Relaxed structures from a DFT study of interstitial H near the interface of amorphous La2O3 on amorphous SiO2

They can include metastable forms and reference structures, such as a clean host or a free molecule. Learned potentials proposed many of the starting structures, and made any amorphous part.

A periodic cell (HLa36O124Si35, charge -1), relaxed in r2SCAN:
196
Lattice="11 0 0 0 11 0 0 0 26.0342" pbc="T T T"
O 4.593 5.812 0.028
La 4.914 10.474 0.041
Si 1.418 3.896 0.065
O 5.772 8.123 0.241
O 0.951 8.189 0.353
La 1.367 0.863 0.466
O 7.441 10.834 0.589
La 8.742 2.99 0.742
O 10.001 0.426 0.807
O 0.148 3.298 0.88
O 2.774 3.411 0.884
La 10.355 6.431 0.87
O 3.03 10.411 1.106
La 2.832 7.046 1.374
O 6.158 3.289 1.554
O 8.813 4.989 2.177
La 7.264 9.003 2.443
O 5.409 10.586 2.443
O 0.935 6.092 2.581
O 9.535 8.321 2.577
O 8.631 2.048 2.834
La 6.492 5.341 2.776
O 4.134 5.753 2.939
O 1.317 0.92 2.953
La 10.067 0.037 3.27
La 2.743 3.857 3.322
La 6.374 1.564 3.407
O 2.72 8.296 3.401
La 3.175 10.611 3.472
O 6.412 7.514 4.024
O 4.074 2.219 4.111
La 9.651 3.91 4.193
La 0.217 7.574 4.2
O 7.933 10.284 4.362
O 6.979 4.067 4.546
O 1.008 3.667 4.862
O 0.31 9.841 4.933
O 10.134 1.656 5.029
La 4.028 7.155 4.963
O 3.588 4.933 5.611
O 10.02 5.793 5.624
La 1.268 1.501 5.737
O 6.333 1.432 5.753
O 3.021 10.67 5.976
O 1.817 7.355 6.101
La 7.437 8.534 6.057
La 5.338 3.475 6.179
La 8.472 0.987 6.445
La 1.444 5.113 6.761
O 5.28 8.174 6.854
La 1.304 9.433 7.068
O 8.741 3.085 7.577
O 7.386 10.293 7.638
O 1.524 2.758 7.698
La 4.864 10.539 7.69
O 10.593 0.196 7.761
La 8.811 5.594 7.767
O 8.895 7.918 7.791
O 6.272 4.949 8.053
O 5.016 2.009 8.295
O 10.914 5.2 8.602
O 2.794 9.956 8.668
O 2.904 5.375 8.856
La 4.841 6.778 9.032
La 10.578 2.734 9.145
La 9.3 9.809 9.168
La 7.018 2.953 9.264
La 3.163 2.915 9.386
O 5.177 9.113 9.78
O 8.856 1.348 10.049
O 8.542 4.544 10.134
La 1.169 6.038 10.446
O 0.153 8.582 10.512
O 1.126 3.64 10.725
O 2.601 1.204 10.932
La 2.806 9.791 10.889
O 6.122 6.569 11.105
O 3.186 7.265 11.119
O 8.485 9.807 11.409
O 4.136 3.8 11.529
O 6.486 2.384 11.567
La 6.347 8.85 11.682
La 8.024 5.356 12.131
La 8.488 1.127 12.243
Si 5.356 3.165 12.413
O 4.803 10.531 12.422
La 1.961 2.574 12.587
O 10.618 6.243 12.636
La 10.276 8.743 12.652
La 4.231 6.092 12.788
O 10.988 1.406 12.998
O 1.546 9.668 13.088
O 8.832 3.354 13.22
O 5.985 4.433 13.185
O 1.916 5.067 13.162
O 4.578 2.076 13.392
O 8.157 7.633 13.36
Si 4.712 0.467 13.71
Si 0.545 5.618 13.817
O 5.653 7.698 13.882
O 9.477 10.656 14.026
Si 10.576 0.754 14.441
O 3.316 0.189 14.494
Si 2.036 10.177 14.528
O 6.078 0.312 14.606
Si 7.101 7.747 14.598
Si 9.441 3.475 14.703
O 10.747 4.467 14.655
O 0.923 6.83 14.892
O 0.852 0.077 15.216
O 9.926 2.025 15.27
O 3.495 6.334 15.404
O 2.49 8.876 15.397
O 7.283 9.126 15.442
O 8.265 4.081 15.658
O 7.42 6.563 15.664
Si 2.199 7.334 15.753
Si 6.663 10.528 15.92
O 5.631 4.756 16.137
Si 7.226 5.12 16.341
Si 4.219 5.39 16.585
O 7.805 0.406 16.652
O 3.124 4.26 16.933
O 5.42 10.319 16.932
O 2.048 7.259 17.364
O 0.99 2.88 17.652
O 4.462 6.385 17.838
O 7.571 5.145 17.931
Si 8.297 1.134 18.011
O 9.897 1.328 18.06
O 7.562 2.571 18.177
Si 2.376 3.515 18.176
Si 3.307 7.394 18.405
O 3.855 8.889 18.448
Si 5.097 9.907 18.464
O 3.409 2.404 18.696
Si 10.779 2.543 18.699
O 9.783 3.847 18.744
Si 8.173 3.931 18.829
O 6.427 9.162 19.075
O 4.688 0.198 19.327
O 7.87 0.294 19.31
O 1.945 4.583 19.334
Si 3.625 1.301 19.882
O 2.889 6.924 19.867
Si 7.555 9.887 19.999
O 0.369 2.247 20.145
O 8.944 9.092 20.247
O 2.261 0.646 20.339
O 7.731 4.069 20.376
Si 2.494 5.506 20.538
O 0.082 10.643 20.878
O 4.427 2.137 21.049
O 3.799 4.76 21.108
O 0.241 8.08 21.228
Si 10.237 9.363 21.241
Si 0.854 1.091 21.297
O 6.793 10.188 21.391
O 1.502 5.906 21.767
Si 4.439 3.507 21.882
Si 7.506 3.823 21.946
H 10.783 1.486 22.26
O 5.931 3.929 22.289
Si 1.31 7.459 22.265
O 2.832 8.1 22.262
O 8.004 2.354 22.452
O 2.014 1.4 22.583
O 9.574 9.447 22.726
O 8.218 4.99 22.796
Si 6.302 10.103 22.89
O 4.751 9.696 23.127
O 3.679 3.329 23.315
Si 3.859 8.372 23.459
O 6.399 0.548 23.618
O 7.187 9.025 23.707
Si 2.628 2.141 23.828
O 4.902 7.194 23.819
O 0.819 7.766 23.781
Si 7.58 1.663 23.861
Si 8.779 8.725 23.902
O 9.009 7.144 24
Si 8.339 5.681 24.247
O 8.821 0.885 24.578
O 1.491 2.941 24.721
O 0.984 10.342 24.784
O 3.527 1.349 24.947
O 7.023 2.738 24.902
O 3.047 8.659 24.851
O 6.881 5.947 24.956
Si 1.343 8.819 24.962
O 9.235 4.91 25.304
Si 5.56 6.848 25.291
O 9.197 9.325 25.348
La 4.916 3.526 25.707
O 1.402 5.474 25.899
Si 8.866 10.843 25.866

A periodic cell (HLa36O124Si35, charge -1), relaxed in r2SCAN:
196
Lattice="11 0 0 0 11 0 0 0 26.0342" pbc="T T T"
La 5.051 10.489 0.007
Si 1.31 3.926 0.079
O 5.696 8.088 0.239
O 0.975 8.272 0.336
La 1.364 0.864 0.42
La 8.743 3.04 0.67
O 7.506 10.597 0.696
O 10.032 0.295 0.759
O 2.696 3.385 0.806
La 10.282 6.588 0.874
O 0.1 3.29 0.951
O 3.137 10.553 1.022
La 2.803 7.04 1.339
O 5.844 3.308 1.66
O 8.756 5.047 2.138
La 7.235 8.973 2.533
O 5.44 10.579 2.467
O 0.854 6.154 2.569
O 9.552 8.375 2.597
O 8.593 2.044 2.77
La 6.458 5.33 2.771
O 1.293 0.87 2.889
O 4.109 5.818 2.912
La 10.05 0.034 3.223
La 2.846 3.853 3.252
La 6.356 1.603 3.416
O 2.687 8.315 3.363
La 3.197 10.608 3.406
La 9.754 3.932 4.061
O 6.389 7.468 4.111
O 3.941 2.132 4.181
La 0.23 7.609 4.213
O 7.948 10.256 4.422
O 6.917 4.016 4.513
O 1.083 3.691 4.746
O 10.175 1.71 4.976
La 4.018 7.194 4.957
O 0.305 9.897 4.951
La 1.361 1.52 5.583
O 3.632 4.963 5.58
O 10.052 5.741 5.59
O 6.331 1.431 5.767
O 3.074 10.597 5.93
O 1.813 7.372 6.118
La 7.431 8.502 6.116
La 5.348 3.49 6.208
La 8.503 0.962 6.377
La 1.472 5.096 6.709
O 5.27 8.156 6.9
La 1.326 9.487 7.052
O 1.591 2.725 7.599
O 8.76 3.03 7.596
O 7.414 10.298 7.649
La 8.843 5.544 7.739
La 4.874 10.562 7.658
O 10.574 0.222 7.803
O 8.895 7.878 7.824
O 6.293 4.929 8.033
O 5.046 1.999 8.314
O 10.944 5.136 8.551
O 2.792 10.1 8.657
O 2.922 5.341 8.827
La 4.851 6.756 9.015
La 10.634 2.623 9.05
La 9.304 9.804 9.175
La 7.057 2.927 9.265
La 3.175 2.883 9.358
O 5.144 9.109 9.792
O 8.9 1.35 10.082
O 8.527 4.58 10.115
La 1.164 5.986 10.4
O 0.161 8.605 10.517
O 1.139 3.61 10.688
O 2.619 1.196 10.935
La 2.818 9.788 10.858
O 6.111 6.573 11.11
O 3.164 7.238 11.088
O 8.493 9.807 11.428
O 4.157 3.799 11.508
O 6.521 2.404 11.579
La 6.351 8.854 11.667
La 8.029 5.352 12.112
La 8.517 1.139 12.256
Si 5.373 3.177 12.406
O 4.815 10.53 12.425
La 1.976 2.571 12.562
O 10.631 6.234 12.614
La 10.295 8.743 12.644
La 4.235 6.096 12.753
O 10.991 1.447 13.027
O 1.55 9.723 13.075
O 5.981 4.447 13.192
O 1.92 5.048 13.169
O 8.822 3.369 13.259
O 4.6 2.085 13.384
O 8.178 7.601 13.368
Si 4.732 0.479 13.701
Si 0.548 5.62 13.803
O 5.663 7.704 13.88
O 9.505 10.671 14.052
O 3.341 0.216 14.501
Si 10.592 0.78 14.463
Si 2.053 10.216 14.511
O 6.103 0.326 14.598
Si 7.112 7.738 14.59
Si 9.444 3.497 14.732
O 10.739 4.505 14.682
O 0.934 6.856 14.858
O 0.881 0.112 15.232
O 9.943 2.05 15.306
O 3.499 6.35 15.389
O 2.517 8.901 15.359
O 7.327 9.13 15.414
O 8.276 4.098 15.71
O 7.395 6.576 15.698
Si 2.209 7.366 15.713
Si 6.704 10.526 15.89
O 5.618 4.752 16.171
Si 7.216 5.13 16.371
Si 4.214 5.425 16.58
O 7.827 0.41 16.652
O 5.47 10.292 16.912
O 3.086 4.323 16.955
O 2.058 7.327 17.328
O 0.905 2.97 17.727
O 4.462 6.442 17.817
Si 8.265 1.159 18.012
O 7.537 5.158 17.973
O 9.87 1.367 18.11
O 7.519 2.59 18.152
Si 2.334 3.573 18.179
Si 3.312 7.461 18.369
Si 5.162 9.919 18.448
O 3.88 8.95 18.464
O 3.333 2.39 18.628
Si 10.704 2.596 18.759
Si 8.053 3.932 18.905
O 9.68 3.845 18.952
O 6.468 9.186 19.106
O 4.787 0.266 19.265
O 7.836 0.348 19.325
O 1.942 4.589 19.387
Si 3.718 1.342 19.799
O 2.851 6.993 19.815
Si 7.569 9.946 20.046
O 0.348 2.216 20.2
O 2.393 0.56 20.294
O 9.008 9.217 20.258
O 7.48 4.02 20.41
Si 2.514 5.586 20.523
O 4.352 2.225 21.003
O 3.873 4.886 21.036
Si 1.05 1.042 21.082
O 10.989 10.84 21.136
O 0.338 8.251 21.196
Si 10.235 9.43 21.327
O 6.827 10.21 21.439
O 1.505 5.979 21.733
Si 4.342 3.591 21.869
Si 7.359 3.708 22
Si 1.343 7.53 22.25
O 2.861 8.156 22.235
O 7.796 2.215 22.398
O 1.542 1.597 22.516
O 5.799 3.89 22.459
O 8.149 4.827 22.837
O 9.575 9.415 22.78
Si 6.33 10.182 22.954
O 3.352 3.446 23.14
O 4.769 9.732 23.121
Si 3.888 8.41 23.446
O 6.39 0.586 23.701
Si 2.367 2.269 23.745
O 8.922 7.082 23.741
O 4.899 7.203 23.781
O 0.829 7.777 23.76
O 7.163 9.032 23.75
Si 8.735 8.659 23.909
Si 7.78 1.682 24.004
Si 8.302 5.66 24.21
H 9.01 2.592 24.321
O 8.709 0.382 24.492
O 3.32 1.422 24.729
O 1.271 3.029 24.689
O 0.989 10.363 24.681
O 3.054 8.675 24.825
O 6.854 5.94 24.94
Si 1.359 8.855 24.926
O 6.882 2.467 25.161
O 9.229 5.03 25.328
Si 5.516 6.824 25.265
O 9.214 9.034 25.425
La 4.838 3.468 25.648
O 1.315 5.505 25.94
Si 8.889 10.606 25.896
O 4.526 5.772 25.981

A periodic cell (HLa36O124Si35, net moment 1 μB), relaxed in r2SCAN:
196
Lattice="11 0 0 0 11 0 0 0 26.0342" pbc="T T T"
Si 1.37 3.897 0.074
La 4.891 10.43 0.064
O 5.7 8.074 0.255
O 0.935 8.204 0.344
La 1.326 0.857 0.465
O 7.396 10.803 0.586
O 9.955 0.426 0.783
La 8.721 2.991 0.754
O 2.738 3.352 0.833
O 0.12 3.286 0.905
La 10.315 6.465 0.909
O 3.005 10.434 1.088
La 2.806 7.029 1.38
O 6.103 3.267 1.524
O 8.779 4.981 2.182
O 5.374 10.547 2.439
La 7.239 8.973 2.469
O 0.898 6.097 2.591
O 9.521 8.307 2.575
O 8.601 2.034 2.825
La 6.464 5.307 2.791
O 1.283 0.915 2.917
O 4.105 5.727 2.915
La 10.045 0.029 3.271
La 2.723 3.818 3.318
La 6.351 1.527 3.418
O 2.712 8.286 3.394
La 3.129 10.61 3.482
O 6.398 7.476 4.034
O 4.057 2.185 4.076
La 9.641 3.899 4.197
La 0.206 7.572 4.222
O 7.904 10.27 4.351
O 6.963 4.023 4.546
O 0.997 3.638 4.866
O 0.324 9.847 4.918
O 10.102 1.643 5.023
La 4.017 7.14 4.958
O 3.583 4.907 5.59
O 10.017 5.779 5.623
O 6.294 1.397 5.763
La 1.224 1.483 5.781
O 3.009 10.674 5.973
O 1.817 7.344 6.097
La 7.419 8.531 6.075
La 5.33 3.464 6.19
La 8.453 0.993 6.46
La 1.443 5.101 6.759
O 5.262 8.171 6.852
La 1.312 9.421 7.072
O 8.733 3.087 7.574
O 7.381 10.291 7.647
O 10.593 0.18 7.729
O 1.507 2.762 7.718
La 4.86 10.558 7.676
La 8.81 5.595 7.765
O 8.89 7.92 7.788
O 6.273 4.945 8.05
O 5.014 2.014 8.299
O 10.919 5.214 8.6
O 2.792 9.979 8.666
O 2.91 5.383 8.844
La 4.843 6.784 9.029
La 10.568 2.774 9.177
La 9.31 9.811 9.167
La 7.016 2.956 9.269
La 3.163 2.93 9.392
O 5.175 9.125 9.785
O 8.861 1.347 10.047
O 8.574 4.525 10.13
La 1.174 6.065 10.438
O 0.147 8.57 10.509
O 1.14 3.662 10.737
O 2.627 1.22 10.944
La 2.846 9.813 10.885
O 6.139 6.569 11.1
O 3.198 7.275 11.111
O 8.506 9.813 11.421
O 4.162 3.817 11.534
O 6.522 2.423 11.583
La 6.37 8.853 11.669
La 8.041 5.347 12.124
La 8.506 1.135 12.245
Si 5.38 3.189 12.426
O 4.848 10.552 12.418
La 1.985 2.591 12.594
O 10.654 6.248 12.64
La 10.296 8.748 12.652
La 4.25 6.109 12.777
O 0.001 1.442 13.009
O 1.569 9.695 13.081
O 8.845 3.362 13.247
O 5.999 4.457 13.208
O 1.951 5.07 13.192
O 4.611 2.094 13.402
O 8.187 7.6 13.355
Si 4.75 0.485 13.706
Si 0.573 5.626 13.826
O 5.679 7.717 13.881
O 9.506 10.675 14.039
Si 10.602 0.776 14.447
O 3.356 0.202 14.493
Si 2.067 10.202 14.516
O 6.122 0.332 14.602
Si 7.131 7.743 14.586
Si 9.466 3.488 14.721
O 10.769 4.484 14.675
O 0.95 6.843 14.901
O 0.89 0.108 15.216
O 9.956 2.04 15.3
O 3.528 6.355 15.415
O 2.521 8.899 15.387
O 7.36 9.134 15.404
O 8.297 4.096 15.691
O 7.417 6.577 15.685
Si 2.229 7.361 15.744
Si 6.715 10.518 15.888
O 5.651 4.749 16.185
Si 7.249 5.132 16.361
Si 4.24 5.411 16.592
O 7.821 0.396 16.684
O 3.114 4.299 16.946
O 5.462 10.249 16.881
O 2.082 7.31 17.36
O 0.975 2.881 17.732
O 4.481 6.4 17.853
Si 8.288 1.154 18.026
O 7.609 5.17 17.957
O 9.897 1.327 18.129
O 7.574 2.601 18.157
Si 2.381 3.539 18.174
Si 3.334 7.422 18.403
Si 5.185 9.882 18.423
O 3.913 8.907 18.503
O 3.41 2.387 18.637
Si 10.759 2.548 18.758
O 9.769 3.83 18.909
Si 8.146 3.945 18.872
O 6.52 9.169 19.051
O 4.829 0.231 19.247
O 7.841 0.369 19.357
O 1.96 4.552 19.377
Si 3.768 1.309 19.785
O 2.872 6.945 19.849
Si 7.588 9.934 20.012
O 0.377 2.179 20.221
O 9.031 9.228 20.246
O 2.432 0.537 20.271
O 7.619 4.053 20.396
Si 2.504 5.536 20.538
O 4.413 2.161 21.008
Si 1.106 1.009 21.088
O 3.838 4.816 21.092
O 0.3 8.204 21.22
O 0.046 10.805 21.176
Si 10.241 9.421 21.333
O 6.806 10.151 21.404
O 1.475 5.931 21.737
Si 4.402 3.529 21.868
Si 7.455 3.792 21.976
O 2.832 8.098 22.247
Si 1.312 7.48 22.262
O 7.987 2.318 22.438
O 5.882 3.869 22.374
O 1.639 1.545 22.523
O 8.18 4.951 22.815
O 9.528 9.431 22.771
Si 6.269 10.108 22.893
O 4.719 9.693 23.082
O 3.512 3.32 23.206
Si 3.848 8.369 23.453
O 6.322 0.572 23.58
Si 2.465 2.176 23.775
O 4.891 7.193 23.804
O 0.801 7.757 23.77
O 7.14 9.059 23.76
Si 7.551 1.629 23.856
Si 8.721 8.708 23.943
O 8.94 7.13 23.952
H 10.035 2.99 24.129
Si 8.297 5.668 24.259
O 8.758 0.762 24.519
O 1.378 2.982 24.69
O 0.948 10.338 24.734
O 3.369 1.305 24.792
O 3.027 8.663 24.834
O 7.027 2.71 24.903
O 6.838 5.92 24.962
Si 1.321 8.823 24.953
O 9.212 4.942 25.327
Si 5.508 6.812 25.286
O 9.163 9.264 25.396
La 4.883 3.486 25.694
O 1.368 5.473 25.926
Si 8.821 10.803 25.871
O 4.521 5.759 26.004

A periodic cell (HLa36O124Si35, charge -1), relaxed in r2SCAN:
196
Lattice="11 0 0 0 11 0 0 0 26.0342" pbc="T T T"
O 4.471 5.767 0.005
Si 1.381 3.945 0.094
La 5.162 10.377 0.239
O 0.94 8.175 0.295
O 5.907 7.913 0.4
La 1.787 0.789 0.485
O 10.221 0.527 0.72
O 7.678 10.836 0.703
La 8.794 2.996 0.799
O 2.722 3.428 0.87
La 10.444 6.363 0.867
O 0.114 3.516 0.998
O 3.134 9.968 1.206
La 2.916 7.25 1.361
O 6.232 3.37 1.588
O 8.871 5.006 2.22
O 1.075 6.149 2.547
O 9.685 8.332 2.571
La 7.465 9.019 2.589
O 5.535 10.574 2.606
La 6.544 5.445 2.726
O 1.496 0.905 2.852
O 8.653 2.025 2.913
O 4.218 5.859 2.954
La 10.246 0.105 3.205
La 2.776 4.049 3.244
La 6.347 1.697 3.373
O 2.747 8.266 3.513
La 3.256 10.503 3.527
O 6.515 7.545 4.109
O 3.962 2.327 4.25
La 9.67 3.943 4.24
La 0.328 7.609 4.18
O 6.945 4.146 4.516
O 8.205 10.162 4.515
O 1.06 3.824 4.784
O 0.553 9.913 4.811
O 10.363 1.678 4.995
La 4.118 7.172 5.028
La 1.573 1.647 5.537
O 6.472 1.513 5.673
O 3.627 5.016 5.662
O 10.023 5.833 5.657
O 3.165 10.69 6.023
La 5.359 3.499 6.161
O 1.842 7.408 6.162
La 7.527 8.471 6.153
La 8.592 0.928 6.318
La 1.467 5.173 6.761
O 5.351 8.139 6.931
La 1.351 9.539 7.024
O 1.638 2.75 7.602
O 8.823 3.038 7.553
O 7.46 10.323 7.63
O 10.598 0.186 7.837
La 8.835 5.555 7.804
La 4.923 10.493 7.754
O 8.902 7.876 7.951
O 6.286 4.909 8.066
O 5.059 1.971 8.286
O 10.942 5.144 8.6
O 2.845 9.814 8.676
O 2.917 5.359 8.883
La 10.67 2.596 9.02
La 4.862 6.766 9.031
La 7.08 2.881 9.21
La 9.294 9.826 9.221
La 3.217 2.914 9.342
O 5.264 9.079 9.779
O 8.921 1.347 10.08
O 8.496 4.553 10.122
La 1.16 5.967 10.437
O 0.19 8.694 10.607
O 1.134 3.608 10.681
O 2.546 1.174 10.846
La 2.658 9.736 10.887
O 6.078 6.564 11.152
O 3.149 7.254 11.152
O 6.474 2.36 11.534
O 4.116 3.779 11.52
O 8.45 9.825 11.471
La 6.301 8.861 11.712
La 7.991 5.353 12.099
La 8.503 1.15 12.247
Si 5.347 3.138 12.386
O 4.662 10.473 12.426
La 1.951 2.541 12.519
O 10.582 6.237 12.616
La 10.238 8.751 12.698
La 4.211 6.066 12.772
O 10.977 1.424 13.045
O 1.477 9.71 13.144
O 5.967 4.396 13.179
O 1.857 5.025 13.183
O 8.783 3.377 13.258
O 4.56 2.043 13.356
O 8.122 7.606 13.383
Si 4.634 0.439 13.687
Si 0.493 5.62 13.809
O 5.607 7.673 13.928
O 9.448 10.685 14.082
O 3.259 0.232 14.53
Si 10.549 0.782 14.483
O 6.003 0.239 14.571
Si 7.065 7.718 14.61
Si 1.985 10.214 14.57
Si 9.391 3.505 14.733
O 10.659 4.542 14.71
O 0.883 6.868 14.855
O 0.811 0.106 15.292
O 9.906 2.066 15.297
O 3.429 6.334 15.39
O 2.46 8.906 15.428
O 7.268 9.098 15.461
O 8.21 4.052 15.733
O 7.381 6.548 15.697
Si 2.151 7.358 15.727
Si 6.577 10.476 15.888
O 5.557 4.744 16.107
Si 7.149 5.106 16.349
Si 4.166 5.409 16.561
O 7.64 0.422 16.651
O 5.339 10.224 16.905
O 3.077 4.288 16.973
O 2.003 7.272 17.345
O 0.831 3.033 17.56
O 4.434 6.418 17.8
O 9.734 1.389 17.91
Si 8.137 1.154 17.987
O 7.4 5.144 17.964
Si 2.26 3.524 18.139
O 7.38 2.568 18.22
Si 3.263 7.394 18.38
Si 10.591 2.612 18.518
O 3.813 8.884 18.526
Si 5.08 9.867 18.454
O 3.17 2.266 18.581
O 9.595 3.868 18.771
Si 7.974 3.936 18.873
O 6.426 9.174 19.082
O 4.675 0.2 19.281
O 7.836 0.315 19.325
O 1.903 4.481 19.408
Si 3.61 1.291 19.793
O 2.82 6.883 19.816
O 0.214 2.147 19.919
Si 7.558 9.895 20.011
O 9.001 9.16 20.206
O 2.292 0.574 20.409
O 7.531 4.062 20.419
Si 2.443 5.5 20.544
O 4.322 2.199 20.929
Si 0.855 1.116 20.962
O 3.774 4.817 21.149
O 10.849 10.88 21.145
O 0.405 8.315 21.163
Si 10.211 9.404 21.295
O 6.847 10.115 21.436
O 1.404 5.954 21.708
Si 4.326 3.498 21.886
Si 7.397 3.796 22.008
Si 1.358 7.518 22.227
O 1.115 2.027 22.274
O 2.931 7.997 22.256
O 5.813 3.784 22.412
O 8.02 2.36 22.457
O 9.51 9.307 22.728
O 8.09 5.002 22.808
Si 6.307 10.119 22.934
O 4.761 9.675 23.092
O 3.396 3.221 23.19
Si 2.112 2.236 23.53
Si 3.935 8.315 23.481
O 6.385 0.6 23.57
O 0.801 7.816 23.706
H 2.685 0.938 23.853
Si 7.623 1.64 23.881
O 5.04 7.211 23.876
O 7.184 9.129 23.863
Si 8.752 8.703 23.998
O 8.876 7.115 24.099
Si 8.282 5.609 24.303
O 8.86 0.793 24.511
O 1.117 10.349 24.739
O 1.342 2.896 24.78
O 3.061 8.553 24.824
O 7.134 2.716 24.939
Si 1.373 8.807 24.929
O 6.834 5.748 25.049
O 9.272 4.845 25.266
Si 5.565 6.731 25.379
O 9.334 9.324 25.365
La 4.932 3.397 25.729
O 1.408 5.493 25.784
O 4.13 1.282 25.896
Si 9.051 10.862 25.881

A periodic cell (HLa36O124Si35, charge +1), relaxed in HSE06:
196
Lattice="11 0 0 0 11 0 0 0 26.0342" pbc="T T T"
Si 1.343 3.932 0.049
La 4.882 10.462 0.138
O 5.651 8.147 0.215
O 0.96 8.227 0.293
La 1.353 0.987 0.589
O 7.42 10.818 0.651
O 10.027 0.367 0.805
La 8.685 3.043 0.784
O 0.089 3.291 0.846
O 2.685 3.355 0.84
La 10.292 6.465 0.953
O 2.955 10.493 1.096
La 2.808 6.997 1.444
O 6.106 3.307 1.539
O 8.788 4.968 2.218
O 5.343 10.576 2.448
O 9.474 8.217 2.53
La 7.23 8.975 2.518
O 0.896 6.159 2.609
O 8.61 2.046 2.824
La 6.47 5.317 2.838
O 1.305 1.009 2.912
O 4.094 5.688 2.924
La 10.04 0.055 3.307
La 6.354 1.537 3.427
La 2.719 3.793 3.381
O 2.831 8.298 3.38
La 3.094 10.608 3.514
O 6.371 7.477 4.047
O 4.103 2.208 4.072
La 0.128 7.546 4.246
La 9.587 3.874 4.258
O 7.929 10.233 4.339
O 6.979 4.067 4.571
O 0.404 9.826 4.791
O 0.968 3.628 4.904
La 3.999 7.101 4.972
O 10.071 1.619 5.053
O 3.556 4.868 5.594
O 9.987 5.785 5.629
O 6.37 1.448 5.725
La 1.179 1.505 5.853
O 1.781 7.317 6.046
O 2.983 10.745 5.988
La 7.333 8.553 6.113
La 5.338 3.463 6.196
La 8.455 0.991 6.541
La 1.418 5.106 6.78
O 5.186 8.184 6.86
La 1.341 9.411 7.018
O 8.714 3.099 7.574
O 10.569 10.977 7.625
O 7.311 10.296 7.651
La 4.82 10.552 7.734
O 1.419 2.772 7.769
La 8.776 5.593 7.763
O 8.754 7.888 7.799
O 6.263 4.936 8.054
O 4.985 2.031 8.272
O 10.896 5.268 8.611
O 2.764 9.916 8.67
O 2.896 5.412 8.826
La 4.817 6.796 9.059
La 9.299 9.742 9.158
La 10.52 2.913 9.271
La 6.99 2.961 9.259
La 3.135 2.954 9.384
O 5.146 9.153 9.809
O 8.873 1.355 9.998
O 8.576 4.497 10.128
La 1.177 6.119 10.443
O 0.046 8.505 10.483
O 1.156 3.708 10.746
O 2.639 1.239 10.914
La 2.883 9.843 10.891
O 6.136 6.582 11.09
O 3.205 7.273 11.106
O 8.477 9.816 11.397
O 4.17 3.807 11.504
O 6.516 2.395 11.555
La 6.37 8.852 11.681
La 8.026 5.347 12.116
La 8.525 1.144 12.19
Si 5.381 3.171 12.395
O 4.848 10.537 12.427
La 2.003 2.607 12.58
O 10.689 6.262 12.631
La 10.268 8.742 12.632
La 4.259 6.096 12.768
O 0.026 1.473 12.982
O 1.547 9.682 13.04
O 8.84 3.37 13.217
O 6.004 4.445 13.16
O 1.975 5.069 13.197
O 8.195 7.577 13.34
O 4.606 2.089 13.377
Si 4.728 0.483 13.703
Si 0.593 5.625 13.818
O 5.701 7.683 13.868
O 9.505 10.704 13.955
O 3.311 0.213 14.447
Si 10.601 0.789 14.4
Si 2.039 10.19 14.477
O 6.068 0.33 14.63
O 10.778 4.475 14.637
Si 7.147 7.734 14.578
Si 9.47 3.493 14.688
O 0.959 6.823 14.909
O 0.858 0.082 15.179
O 9.951 2.042 15.259
O 2.516 8.893 15.341
O 7.369 9.15 15.35
O 3.541 6.358 15.404
O 8.316 4.116 15.665
O 7.449 6.598 15.701
Si 2.239 7.36 15.729
Si 6.723 10.516 15.877
O 5.684 4.774 16.169
Si 7.281 5.144 16.36
O 7.841 0.42 16.621
Si 4.267 5.418 16.573
O 3.162 4.285 16.924
O 5.528 10.206 16.922
O 2.103 7.328 17.344
O 1.017 2.868 17.702
O 4.497 6.405 17.833
Si 8.329 1.152 17.966
O 7.64 5.154 17.955
O 9.935 1.331 18.073
Si 2.428 3.513 18.137
O 7.614 2.589 18.16
Si 3.352 7.421 18.384
O 3.928 8.902 18.514
Si 5.211 9.859 18.454
O 3.445 2.354 18.6
Si 10.794 2.542 18.716
O 9.812 3.825 18.876
Si 8.191 3.934 18.866
O 6.513 9.138 19.138
O 4.856 0.215 19.259
O 7.906 0.315 19.265
O 2.015 4.512 19.352
Si 3.801 1.305 19.769
O 2.889 6.922 19.823
Si 7.608 9.95 20.016
O 0.389 2.16 20.187
O 2.465 0.551 20.282
O 9.028 9.214 20.307
O 7.698 4.032 20.405
Si 2.543 5.506 20.499
O 4.441 2.168 20.982
Si 1.131 1.022 21.07
O 3.863 4.81 21.096
O 0.312 8.191 21.194
O 0.094 10.794 21.184
Si 10.276 9.419 21.324
O 6.876 10.319 21.399
O 1.502 5.906 21.687
Si 4.436 3.521 21.856
Si 7.493 3.808 21.983
Si 1.351 7.447 22.186
O 2.843 8.117 22.189
O 5.915 3.869 22.343
O 1.619 1.552 22.529
O 8.021 2.354 22.512
O 8.184 4.988 22.822
O 9.66 9.47 22.826
Si 6.304 10.152 22.862
O 4.757 9.717 22.981
O 3.557 3.288 23.2
Si 3.871 8.421 23.376
O 7.179 9.045 23.646
O 6.365 0.559 23.655
O 0.85 7.682 23.712
Si 2.452 2.208 23.771
O 4.859 7.232 23.79
Si 7.547 1.67 23.914
O 8.992 7.156 23.947
Si 8.739 8.724 23.919
H 0.11 10.331 23.993
Si 8.3 5.712 24.26
O 8.788 0.871 24.619
O 1.371 3.057 24.649
O 0.89 10.248 24.554
O 3.023 8.782 24.736
O 3.286 1.309 24.818
O 6.973 2.735 24.944
O 6.848 6.029 24.94
Si 1.365 8.701 24.886
O 9.174 4.972 25.349
Si 5.493 6.869 25.267
O 9.15 9.326 25.358
La 4.857 3.528 25.75
Si 8.826 10.836 25.923
O 1.355 5.508 25.957
O 4.533 5.801 25.994
